First-principles data

compound  space group  method  number of electrons in occupied 4p states per As atom  occupied As 4p band center relative to the Fermi level [eV]
Pd₃BaAs₂  C2/m  r2SCAN meta-GGA  3.8  -3.73